DFT results

HSEsol run on MoPt5Cu4 (P4/mmm) finished: electronic DOS in a window of about ±0.2 eV centered on the Fermi energy = 0.451 states/eV per atom
r²SCAN+D3(BJ)-ATM run on ScHf2ZrN4 (P2/m), C substituting for N (next to 3 Hf, 1 Sc and 2 Zr), 1 in 16 finished: substitution energy = 1.52 eV
DD-r²SCANH run on MgS7SeZn7 (#156) finished: calculated max. energy gap near E_F = 3.434 eV, calculated ε(lowest unoccupied) − ε(highest occupied) = 3.434 eV
PET-OMat-S (machine-learned potential) run on Pt2PuSi2 (#67), Sb_Si center (4-fold site), 1 in every 12 substituted (remark: not the ground state) finished: substitution energy = 1.49 eV
AM05 run on BaCrO7P2 (#2), Vac_O^× center (site 6 of 7), 44-atom supercell finished: net spin magnetic moment per cell = 16 μ_B, largest atomic spin magnetic moment = 3.789 μ_B
vdW-DF2 run on Mg3Nb6O11 (#164), Cr_Mg center (6-fold site), 1 in every 6 substituted (remark: doubtful) finished: net spin magnetic moment per cell = 2.055 μ_B
PBEsol run on CsCl-type CuPd, Hf_Cu center, Hf doping level: 25% (remark: doubtful: the average over energy may be far from the value at the Fermi level itself, and can even change the other way) finished: electronic DOS in a window of about ±0.4 eV centered on the Fermi energy = 0.384 states/eV per atom
HSE06 run on Be2SSe4Zn3 (#8) finished: min. internuclear distance = 2.119 Å